Calculated properties

compound; symmetry; system; method; remark; result
the reaction SiH2Cl* → SiHCl* + H* on Cu(111); -; -; RPBE//rev-vdW-DF2; not checked against measurements; reaction energy at infinite separation of the adsorbed species 0.02 eV
gaseous GaMe2(SiH3); -; name: dimethyl(silyl)gallium; PBE0-D3(BJ)//ωB97X-D3(BJ); not checked against measurements; "vertical ionization potential 8.93 eV; IE_ad 8.06 eV; adiabatic electron affinity (EA_a) 0.41 eV; vertical detachment energy of the anion 1.11 eV"
amorphous TiO2 with 4.1 OH per nm²; -; "reaction Ru(tmm)(CO)3 → Ru(tmm)(CO)2* + CO (Ru(tmm)(CO)3 = tricarbonyl(trimethylenemethane)ruthenium) at a full inhibitor layer of aniline (bound by aniline + OH* → C6H6N* + H2O; 2.7 per nm²), less one molecule per cell,, 1.46 nm² cell, gas at 10 Pa"; transition-state theory on optB88-vdW//r²SCAN+rVV10; "not checked against measurements; an unconfirmed saddle; one patch of a glass that a learned potential made; with estimated vibrations"; "log10 of the net turnover frequency in s⁻¹ at 150 °C, neglecting competing reactions -8.2; log10 of the net turnover frequency in s⁻¹ at 250 °C, neglecting competing reactions -6.8; log10 of the net turnover frequency in s⁻¹ at 350 °C, neglecting competing reactions -5.8"
monoclinic (P21/c) Hf0.5Zr0.5O2 with Si on 9.38% of the cation sites; -; stress-free, one quasi-random Zr15Hf14Si3O64 cell; r²SCAN+rVV10; the monoclinic phase is strongly distorted; "mean static relative permittivity at constant strain 19.1; lowest principal static dielectric constant at constant strain 16.2; second-largest principal static permittivity at constant strain 19.3; largest eigenvalue of the static dielectric tensor at fixed strain 21.8"
the gas-phase dissociative ionization e⁻ + S(OH)(OEt) → S(OEt) + OH⁺ + 2 e⁻; -; -; ωB97M-V//ωB97X-D3(BJ); not checked against measurements; thermochemical threshold Eth(0 K) 16.12 eV
tetragonal (P42/nmc) ZrO2; -; stress-free; r²SCAN+rVV10; -; "CN_eff(Zr) 6.7; average length of bonds to Zr 2.156 Å; CN_eff(O) 3.3; average length of bonds to O 2.156 Å"
amorphous SiO2 with 4.1 OH per nm²; -; "reaction [C5H9O2]* + MoCl5 → Cl* + [C5H9O2]MoCl4 at a full inhibitor layer of pivalic acid (bound by tBuCOOH + OH* → C5H9O2* + H2O; 2.8 per nm²), 1.45 nm² cell"; rev-vdW-DF2//r²SCAN+rVV10; "not checked against measurements; one patch of a glass that a learned potential made; the slab has a lower form"; "ΔEr for forming the adsorbed products from the non-interacting reactants -0.74 eV; E(separated products) − E(separated reactants) -0.19 eV"
thermal atomic layer deposition of PtSi on the silicon-terminated PtSi(011) surface (lattice parameters b < a < c) from Pt(PF3)4 followed by SiHCl3 and then H2; -; doses: 10 Pa for 2 s then 100 Pa for 10 s then 100 Pa for 10 s, with 5 s purges; a mean-field microkinetic model on r²SCAN+rVV10//rev-vdW-DF2 (worse than guessing on published processes); "this model missed its lab check; growth from the precursor alone may be false; saturation is unsure, as dense layers rebuild the surface; self-limited growth, off the film's composition, with solid Pt5P2 favoured; not yet steady"; "net Pt loading per cycle at T = 300 °C 0.36 atoms/nm²; net Si loading per cycle at T = 300 °C 0.00 atoms/nm²"
SiH2I2 on β-Si3N4(0001) with surface coverages of 6.0 NH2/nm² and 6.0 NH/nm²; -; intact molecule, surface coverage 0.67 nm^-2; r²SCAN+rVV10; not checked against measurements; adsorption energy, negative when adsorption is favourable -0.68 eV
TiN(111) with a full O layer on the sites of the next N layer and one third of the O terminated by H, versus amorphous SiO2 (4.1 OH/nm²); -; initial uptake of tricarbonyl(trimethylenemethane)ruthenium with no inhibitor, p_precursor = 10 Pa; transition-state theory on rev-vdW-DF2//r²SCAN+rVV10 (no better than guessing on published processes); "this method missed its lab check on sticking probabilities; first steps on ideal surfaces, not a film's selectivity; one patch of a glass that a learned potential made; the reference surface relaxed to a lower form; the slab has a lower form; this approach missed its lab check on selectivity; uptake on oxidised TiN may be too low"; orders of magnitude in uptake-rate ratio, oxidized TiN over SiO2, at 150 °C -7.4
(111) surface of silicon with one H atop every top-layer Si atom; -; etch step (*Si)3SiH + H2O2(g) → (*Si)2SiH(OH) + *Si(OH) (H2O2 breaking the Si-Si back bond), simulation cell with a 1.15 nm² cross-section parallel to the surface; RPBE//r²SCAN+rVV10; not checked against measurements; "initial-state adsorption energy E_ads (negative values indicate binding) 0.16 eV; reaction energy from the separated reactants to the product -2.43 eV"
Si–O bond scission in Si(OSiH3)2(CH3)-OSiH3, a molecular model of low-k organosilicate glass, via acidic hydrolysis with H3O⁺ in water; -; explicit solvation by 3 further H2O, 1 mol dm⁻³ etchant, by an associative mechanism; PBE0-D3(BJ)/SMD//B3LYP-D4; "this method missed its lab check; probably too high, as the hydronium must stay beside the bond"; "Gibbs free energy of the reactant complex relative to the separated reactants at 25 °C 40.6 kJ mol⁻¹; relative Gibbs energy of TS1 (Si-O bond forming and H transfer, 25 °C, separated reactants taken as zero) 96.9 kJ mol⁻¹; G_rel of the intermediate (adduct, 25 °C, separated reactants as reference) 86.0 kJ mol⁻¹; Gibbs free energy change ΔG on going from the separated reactants to the second TS (Si–O scission) at 25 °C 92.8 kJ mol⁻¹; ΔG(separated reactants → product complex) at 25 °C 56.1 kJ mol⁻¹"
gas-phase reaction SnBr4 + HF → SnFBr3 + HBr; -; -; CCSD(T)//PBE0-D3(BJ); "not checked against measurements; the barrier from the reactants' complex may be much higher"; enthalpy of activation at 298 K (one step, relative to separated reactants) 83.9 kJ mol⁻¹
12.5% Ce-substituted polar orthorhombic HfO2 (Pca21) with layer-by-layer dopant filling of adjacent cation planes normal to b; -; no applied stress, Hf28Ce4O64 model cell, single-domain crystal, axis convention: 1 the longest axis, 3 parallel to P on the fluorite-referenced branch; PBEsol; not checked against measurements; "33 component of the piezoelectric strain tensor d -3.4 pm/V; 31 component of the piezoelectric strain tensor d -2.0 pm/V; 32 component of the piezoelectric strain tensor d -1.2 pm/V; 15 component of the piezoelectric strain tensor d -1.8 pm/V; 24 component of the piezoelectric strain tensor d 8.8 pm/V; film piezoelectric modulus d33,f under substrate clamping, along c -4.51 pm/V"
ZrAl; Cmcm; interstitial Zr; r2SCAN; "this method missed its lab check on diffusion in compounds; its lowest form is Zr on Al's site plus Al interstitial"; "activation energy for migration along [100] 1.24 eV; Ea for diffusion ∥ a, including the formation energy, stoichiometric material at 300 °C 4.84 eV; migration barrier along the a axis relative to the lowest metastable state on the path 0.94 eV; migration barrier along b 1.31 eV; activation energy Q for diffusion ∥ b, defect formation energy plus migration barrier, stoichiometric compound at 300 °C 4.91 eV; b-direction migration barrier Em (reference: lowest metastable intermediate on the path) 1.01 eV"
amorphous HfO2 with 6.7 OH per nm²; -; "reaction O-H* + HfCp2Me2 → O-Hf(C5H5)Me2* + CpH (HfCp2Me2 = bis(cyclopentadienyl)dimethylhafnium) at a full inhibitor layer of butanethiol (bound by BuSH + OH* → C4H9S* + H2O; 3.3 per nm²), 1.19 nm² cell"; HSE06-D3(BJ)//r²SCAN+rVV10; "not checked against measurements; a surface atom is drawn up, over an unknown barrier; one patch of a glass that a learned potential made"; ΔEr for forming the adsorbed products from the non-interacting reactants 1.10 eV
isolated Co adatom on single-layer WSe2; -; -; rev-vdW-DF2; the same calculation in r2SCAN+rVV10 missed its lab check on metal adatoms; adsorption energy relative to the free atom (negative = bound) -2.075 eV
polar orthorhombic (Pca21) Hf0.5Zr0.5O2 with Ti on 6.25% of the cation sites; -; (111) film at 0% biaxial strain, one quasi-random Hf15Zr15Ti2O64 cell, single domain, axis 1 the long one and 3 along the polarization as counted from fluorite; LDA; not checked against measurements; d33,f (clamped film, out-of-plane) -1.27 pm/V
gas-phase reaction Hf(CH3O)(MeCp)2(CH3) + SiH(NH2)3 → HfH(CH3O)(MeCp)2 + Si(CH3)(NH2)3; -; "second reactant: a molecular model of a hydride on nitride; surface modeled: silicon nitride"; ωB97M-V//ωB97X-D3(BJ); not checked against measurements; "molar reaction enthalpy ΔrH at T = 298 K -25.8 kJ mol⁻¹; reaction free energy ΔG at 100 °C and 1 bar -28.4 kJ mol⁻¹; reaction free energy ΔG at 200 °C and 1 bar -29.0 kJ mol⁻¹; reaction free energy ΔG at 300 °C and 1 bar -29.6 kJ mol⁻¹; reaction free energy ΔG at 400 °C and 1 bar -30.2 kJ mol⁻¹"
gaseous TeHEt⁺; -; doublet, cation of: ethylhydridotellurium; ωB97X-D3(BJ); -; "Te Hirshfeld charge 0.71 e; Hirshfeld charge of the lone H atom attached to the central Te atom 0.07 e; charge on the ethyl moiety from Hirshfeld population analysis 0.22 e; Hirshfeld Nα − Nβ for the Te atom 0.92; Hirshfeld spin population of the monatomic H ligand on the central Te 0.01; Hirshfeld spin density on the ethyl group 0.07"
La/Al co-doped SrTiO3 perovskite (1 La replacing Sr and 1 Al replacing Ti per 4 f.u.); -; lowest arrangement found, (111) film at -2% biaxial strain, space group P1, pseudocubic axes a ≤ b ≤ c; PBEsol; "not checked against measurements; for one orientation of the dopants; omits the quantum motion that keeps real SrTiO3 non-polar; includes local shifts around the defects"; "mean Ti polar displacement along the a axis 0.006 Å; avg. Ti polar shift ∥ b 0.008 Å; mean Ti polar displacement ⟨uc⟩ 0.004 Å"
MoO(CH3)F3* + H* → MoOF3* + CH4* on Mo(110); -; -; harmonic transition-state theory on rev-vdW-DF2; "this method missed its lab check on barriers; only an estimate, as no saddle converged"; "lg(kf/s⁻¹) at 200 °C, site-normalised, unit coverages 1.6; lg(kf/s⁻¹) at 300 °C, site-normalised, unit coverages 3.9; lg(kf/s⁻¹) at 400 °C, site-normalised, unit coverages 5.5; log10 of the backward rate constant in site⁻¹ s⁻¹ at 300 °C and unit coverages 1.7"
polar orthorhombic (Pca21) Hf0.5Zr0.5O2 with S on 6.25% of the anion sites; -; stress-free, one quasi-random Hf16Zr16O60S4 cell, single domain, axis 1 the long one and 3 along the polarization as counted from fluorite; HSE06; not checked against measurements; "stiffness tensor element c11 364 GPa; stiffness tensor element c22 363 GPa; stiffness tensor element c33 326 GPa; stiffness tensor element c23 124 GPa; stiffness tensor element c13 102 GPa; stiffness tensor element c12 146 GPa"
gaseous AuH; -; name: gold monohydride; ωB97X-D3(BJ); -; Au–H interatomic distance 1.546 Å